DFT results

Crystal	System	Theory	Remark	Result
atomic F adsorbed on α-cristobalite SiO2(101) with 2.4 OSiMe3 and 2.4 OH per nm²	θ = 0.61 nm⁻²	ωB97M-V//r²SCAN+rVV10	not checked against measurements; distant slab atoms move, so it may depend on the cell's size; one of several forms of this termination; at best metastable, as a reacted form is lower in r2SCAN+rVV10	adsorption energy (negative if bound) -0.69 eV; adsorption energy (against half a free F2 molecule) 0.12 eV
Si2Cl6 on an unsupported h-BN monolayer	molecular adsorption, coverage 0.74 nm⁻²	r²SCAN+rVV10	not checked against measurements	adsorption energy (negative if bound) -0.45 eV
Et2Zn on a clean Mo(110) surface	molecular adsorption, coverage 0.89 nm⁻²	r²SCAN+rVV10	this method missed its lab check; at best metastable, as a reacted form is lower in r2SCAN+rVV10	adsorption energy (negative if bound) -2.04 eV
NEt3 adsorbed on TiN(111), with a full layer of NH in the places of the next N	molecular adsorption, coverage 1.08 nm⁻²	rev-vdW-DF2	not checked against measurements; an idealized termination	adsorption energy (negative if bound) -0.51 eV
TiI4/C49-TiSi2(021) (Si-terminated, a < c < b)	-	rev-vdW-DF2	this method missed its lab check; the surface itself rearranges	adsorption energy (negative if bound) -2.01 eV; formation energy (against Ti(s), HI(g) and H2(g)) -6.50 eV
AlMe3 adsorbed on bare cubic TaN(100), distorted	molecular adsorption, coverage 0.65 nm⁻²	r²SCAN+rVV10	this method missed its lab check; the thin slab distorts; counts from the monomer, though the vapour can be largely dimers; the surface is metastable, as it has a lower form	adsorption energy (negative if bound) -2.47 eV
HNMe2 adsorbed on a free sheet of graphene	molecular adsorption, coverage 0.77 nm⁻²	r²SCAN+rVV10	-	adsorption energy (negative if bound) -0.31 eV
S/β-Si3N4(0001) (6.0 NH2 nm⁻², 6.0 NH nm⁻²)	θ = 0.67 nm⁻²	ωB97M-V//r²SCAN+rVV10	not checked against measurements; at best metastable, as a reacted form is lower in r2SCAN+rVV10	adsorption energy (negative if bound) -1.93 eV
N2/Ir(211) adsorption system	-	RPBE//rev-vdW-DF2	the same calculation in rev-vdW-DF2 missed its lab check	adsorption energy (negative if bound) -0.62 eV; formation energy (against NH3(g) and H2(g)) 0.99 eV
HI on Ru(0001) with 11.8 preadsorbed O atoms per nm²	in-plane cell area 1.02 nm²	optB88-vdW//rev-vdW-DF2	the same calculation in rev-vdW-DF2 missed its lab check on clean surfaces	adsorption energy (negative if bound) -0.58 eV
SbEt3 adsorbed on hydroxylated α-Al2O3(0001), with 15.3 bridging OH per nm²	molecular adsorption, coverage 0.73 nm⁻²	RPBE-D3//r²SCAN+rVV10	not checked against measurements	adsorption energy (negative if bound) -0.75 eV
HNEtMe adsorbed on bare Ge(100), with buckled dimers (p(2×2))	molecular adsorption, coverage 0.78 nm⁻²	ωB97M-V//r²SCAN+rVV10	the same calculation in r2SCAN+rVV10 missed its lab check	adsorption energy (negative if bound) -1.77 eV